Calculated properties

Within PW6B95-D3(BJ)//ωB97X-D3(BJ), the reactant complex of the gas-phase insertion TaBr5 + SiF2 → Ta(SiBrF2)Br4 (singlet) (remark: not checked against measurements) is found to have a H − H(separated reactants) at 298 K of -45.2 kJ/mol.

an intermediate of the gas-phase ligand exchange Ir(MeCp)(chd) + AlCl3 → Ir(chd)Cl + Al(MeCp)Cl2 (singlet, with both the old and the new bonds; chd: 1,3-cyclohexadiene) was studied in PW6B95-D3(BJ)//ωB97X-D3(BJ) (remark: not checked against measurements), where its H − H(separated reactants) at 298 K equals -12.7 kJ/mol.

Within ωB97M-V//ωB97X-D3(BJ), the reactant complex of the gas-phase ligand exchange MoCl4 + SiH2Cl2 → MoHCl3 + SiHCl3 (triplet) (remark: not checked against measurements) is found to have a H − H(separated reactants) at 298 K of -16.9 kJ/mol.

Within PW6B95-D3(BJ)//ωB97X-D3(BJ), the CoCl<sub>2</sub>···SiH<sub>3</sub> pre-reaction complex for gas-phase abstraction leading to CoCl + SiH<sub>3</sub>Cl (spin triplet) (remark: not checked against measurements) is found to have a H − H(separated reactants) at 298 K of -137.2 kJ/mol.

Within r2SCAN-D4//ωB97X-D3(BJ), the reactant complex of the gas-phase ligand exchange TaF5 + SiH3N(CH3)2 → Ta(N(CH3)2)F4 + SiH3F (singlet) (remark: not checked against measurements) is found to have a H − H(separated reactants) at 298 K of -114.7 kJ/mol.

Within ωB97M-V//ωB97X-D3(BJ), the encounter complex for gas-phase conversion of ZrCl<sub>4</sub> and Al(CH<sub>3</sub>)<sub>3</sub> into Zr(CH<sub>3</sub>)Cl<sub>3</sub> and Al(CH<sub>3</sub>)<sub>2</sub>Cl by ligand exchange (in the singlet electronic state) (remark: not checked against measurements) is found to have a H − H(separated reactants) at 298 K of -71.4 kJ/mol.

Within r2SCAN-D4//ωB97X-D3(BJ) (ωB97X-V for some structures), the reactant complex of the gas-phase oxidative addition Ru(C6H6) + HI → RuH(C6H6)I (triplet) (remark: not checked against measurements) is found to have a H − H(separated reactants) at 298 K of -90.6 kJ/mol.

the reactant complex of the gas-phase reaction HfCl4 + Si(NH2)3 → HfCl3 + SiCl(NH2)3 (doublet; second reactant: a molecular model of a K centre, which is a threefold Si with an unpaired electron; surface modeled: silicon nitride) was studied in PBE0-D3(BJ)//ωB97X-D3(BJ) (remark: not checked against measurements; strong spin-orbit coupling is left out), where its H − H(separated reactants) at 298 K equals -139.2 kJ/mol.

Within PBE0-D3(BJ)//ωB97X-D3(BJ), the complexed product pair [SiCl(CH<sub>2</sub>)(CH<sub>3</sub>)<sub>2</sub>···Si(OH)(OSiH<sub>3</sub>)<sub>3</sub>] from the reaction of SiCl(CH<sub>3</sub>)<sub>3</sub> with Si(O)(OSiH<sub>3</sub>)<sub>3</sub> in the gas phase (doublet; second reactant: a molecular model of a non-bridging oxygen, which is an Si-O radical; surface modeled: silica) (remark: not checked against measurements) is found to have a H − H(separated reactants) at 298 K of -110.6 kJ/mol.

Within PBE0-D3(BJ)//ωB97X-D3(BJ), the product complex of the gas-phase reaction Hf(N(CH3)2)3Cp + SiH(NH2)3 → HfH(N(CH3)2)2Cp + Si(NH2)3(N(CH3)2) (singlet; second reactant: a molecular model of a hydride on nitride; surface modeled: silicon nitride) (remark: not checked against measurements) is found to have a H − H(separated reactants) at 298 K of -23.9 kJ/mol.

Within r2SCAN-D4//ωB97X-D3(BJ), the encounter complex for gas-phase conversion of Rh(CH<sub>2</sub>CHCH<sub>2</sub>)<sub>3</sub> and Al(CH<sub>3</sub>)<sub>3</sub> into Rh(CH<sub>2</sub>CHCH<sub>2</sub>)<sub>2</sub>(CH<sub>3</sub>) and Al(CH<sub>2</sub>CHCH<sub>2</sub>)(CH<sub>3</sub>)<sub>2</sub> by ligand exchange (in the singlet electronic state) (remark: not checked against measurements) is found to have a H − H(separated reactants) at 298 K of -28.7 kJ/mol.

the reactant complex of the gas-phase ligand exchange BCl3 + SiH3N(CH3)2 → BCl2N(CH3)2 + SiH3Cl (singlet) was studied in ωB97M-V//ωB97X-D3(BJ) (remark: not checked against measurements), where its H − H(separated reactants) at 298 K equals -106.3 kJ/mol.

Within PBE0-D3(BJ)//ωB97X-D3(BJ), the post-reaction complex of the silylation ZrF<sub>4</sub> + Si<sub>2</sub>H<sub>6</sub> → Zr(SiH<sub>3</sub>)F<sub>3</sub> + SiH<sub>3</sub>F in the gas phase (in the singlet electronic state) (remark: not checked against measurements) is found to have a H − H(separated reactants) at 298 K of 69.7 kJ/mol.

Within PW6B95-D3(BJ)//ωB97X-D3(BJ), the Al(CH<sub>3</sub>)<sub>3</sub>·HN(CH<sub>3</sub>)<sub>2</sub> adduct preceding gas-phase protolysis to Al(N(CH<sub>3</sub>)<sub>2</sub>)(CH<sub>3</sub>)<sub>2</sub> and CH<sub>4</sub> (in the singlet electronic state) (remark: not checked against measurements) is found to have a H − H(separated reactants) at 298 K of -112.2 kJ/mol.

Within PBE0-D3(BJ)//ωB97X-D3(BJ), the pre-reaction complex in the gas-phase reaction of HfCl<sub>4</sub> with SiH(OSiH<sub>3</sub>)<sub>3</sub> to give Hf(Si(OSiH<sub>3</sub>)<sub>3</sub>)Cl<sub>3</sub> and HCl (singlet; second reactant: a molecular model of a hydride; surface modeled: silica) (remark: not checked against measurements) is found to have a H − H(separated reactants) at 298 K of -66.3 kJ/mol.

Within PW6B95-D3(BJ)//ωB97X-D3(BJ), the reactant complex of the gas-phase protolysis MoOF4 + CH3OH → MoO(CH3O)F3 + HF (singlet) (remark: not checked against measurements) is found to have a H − H(separated reactants) at 298 K of -72.0 kJ/mol.

Within PBE0-D3(BJ)//ωB97X-D3(BJ), the post-reactive complex in the gas-phase abstraction reaction of InCl<sub>3</sub> with SiH<sub>3</sub> to give InCl<sub>2</sub> and SiH<sub>3</sub>Cl (doublet state) (remark: not checked against measurements) is found to have a H − H(separated reactants) at 298 K of -122.6 kJ/mol.

the product complex of the gas-phase ligand exchange NbF5 + SiH(CH3)3 → NbHF4 + SiF(CH3)3 (singlet) was studied in PBE0-D3(BJ)//ωB97X-D3(BJ) (remark: not checked against measurements), where its H − H(separated reactants) at 298 K equals -23.6 kJ/mol.

Within ωB97M-V//ωB97X-D3(BJ), the complexed product pair [MoF<sub>4</sub>···Si(O)(NH<sub>2</sub>)<sub>3</sub>] from the reaction of MoOF<sub>4</sub> with Si(NH<sub>2</sub>)<sub>3</sub> in the gas phase (doublet; second reactant: a molecular model of a K centre, which is a threefold Si with an unpaired electron; surface modeled: silicon nitride) (remark: not checked against measurements) is found to have a H − H(separated reactants) at 298 K of -358.6 kJ/mol.

the reactant complex of the gas-phase protolysis CuCl + (CH3)2NNH2 → Cu(CH3N(CH3)NH) + HCl (singlet) was studied in ωB97M-V//ωB97X-D3(BJ) (remark: not checked against measurements), where its H − H(separated reactants) at 298 K equals -160.5 kJ/mol.

Within PBE0-D3(BJ)//ωB97X-D3(BJ), the reactant complex of the gas-phase abstraction BCl3 + SiCl3 → BCl2 + SiCl4 (doublet) (remark: not checked against measurements) is found to have a H − H(separated reactants) at 298 K of -28.1 kJ/mol.

the Ga(C<sub>2</sub>H<sub>5</sub>)<sub>3</sub>···OH pre-reaction complex for gas-phase abstraction leading to Ga(CH<sub>3</sub>CH)(C<sub>2</sub>H<sub>5</sub>)<sub>2</sub> + H<sub>2</sub>O (doublet state) was studied in PBE0-D3(BJ)//ωB97X-D3(BJ) (remark: not checked against measurements), where its H − H(separated reactants) at 298 K equals -190.6 kJ/mol.

the reactant complex (RC) of the protolysis ZnCl<sub>2</sub>(g) + HCOOH(g) → Zn(HCOO)Cl(g) + HCl(g) (in the singlet electronic state) was studied in ωB97M-V//ωB97X-D3(BJ) (remark: not checked against measurements), where its H − H(separated reactants) at 298 K equals -78.2 kJ/mol.

Within ωB97M-V//ωB97X-D3(BJ), an intermediate complex in the ligand exchange Al(C<sub>2</sub>H<sub>5</sub>)<sub>3</sub> + Al(CH<sub>3</sub>)<sub>3</sub> → Al(C<sub>2</sub>H<sub>5</sub>)<sub>2</sub>(CH<sub>3</sub>) + Al(C<sub>2</sub>H<sub>5</sub>)(CH<sub>3</sub>)<sub>2</sub> in the gas phase (singlet, both breaking and forming bonds present) (remark: not checked against measurements) is found to have a H − H(separated reactants) at 298 K of -90.1 kJ/mol.

Within ωB97M-V//ωB97X-D3(BJ), the product complex of the gas-phase ligand exchange Cu(hfac)(vtms) + AlH3 → CuH(vtms) + AlH2(hfac) (singlet; hfac: hexafluoroacetylacetonate, vtms: vinyltrimethylsilane, SiC5H12) (remark: not checked against measurements) is found to have a H − H(separated reactants) at 298 K of -181.7 kJ/mol.

Within PW6B95-D3(BJ)//ωB97X-D3(BJ), the reactant complex of the gas-phase reaction Si(CH3)3(N(CH3)2) + Si(OH)(CH3)(OSiH3)2 → Si(CH3)(OSiH3)2(OSi(CH3)3) + HN(CH3)2 (singlet; second reactant: a molecular model of a silanol beside a methyl; surface modeled: a low-k organosilicate) (remark: not checked against measurements) is found to have a H − H(separated reactants) at 298 K of -44.7 kJ/mol.

Within ωB97M-V//ωB97X-D3(BJ), an intermediate complex in the ligand exchange Hf(CH<sub>3</sub>O)<sub>4</sub> + Al(CH<sub>3</sub>)<sub>3</sub> → Hf(CH<sub>3</sub>O)<sub>3</sub>(CH<sub>3</sub>) + Al(CH<sub>3</sub>O)(CH<sub>3</sub>)<sub>2</sub> in the gas phase (singlet, both breaking and forming bonds present) (remark: not checked against measurements) is found to have a H − H(separated reactants) at 298 K of -120.5 kJ/mol.

Within ωB97M-V//ωB97X-D3(BJ), the reactant complex of the gas-phase insertion TiCpCl3 + SiH2 → Ti(SiH2Cl)CpCl2 (in the singlet electronic state) (remark: not checked against measurements) is found to have a H − H(separated reactants) at 298 K of -81.8 kJ/mol.

the reactant complex of the gas-phase reaction Ru(dmbd)(CO)2 + Si(NH2)(OSiH3)3 → RuH(NHSi(OSiH3)3)(dmbd)(CO)2 (singlet; second reactant: a molecular model of an amino group on oxide; surface modeled: silicon oxynitride; dmbd: 2,3-dimethylbutadiene) was studied in r2SCAN-D4//ωB97X-D3(BJ) (remark: not checked against measurements), where its H − H(separated reactants) at 298 K equals -99.6 kJ/mol.

Within PW6B95-D3(BJ)//ωB97X-D3(BJ), the reactant complex of the gas-phase oxidative addition Ir(EtCp) + NH3 → IrH(EtCp)(NH2) (triplet) (remark: not checked against measurements; strong spin-orbit coupling is left out) is found to have a H − H(separated reactants) at 298 K of -149.1 kJ/mol.

the product complex of the gas-phase abstraction TiCl3 + H → TiCl2 + HCl (triplet) was studied in PBE0-D3(BJ)//ωB97X-D3(BJ) (remark: not checked against measurements), where its H − H(separated reactants) at 298 K equals -42.6 kJ/mol.

Within PW6B95-D3(BJ)//ωB97X-D3(BJ), the reactant complex of the gas-phase reaction Hf(CH3O)3Cp + SiH(NH2)3 → HfH(CH3O)3 + Si(NH2)3(cyclo[CHCHCHCHCH]) (singlet; second reactant: a molecular model of a hydride on nitride; surface modeled: silicon nitride) (remark: not checked against measurements) is found to have a H − H(separated reactants) at 298 K of -38.4 kJ/mol.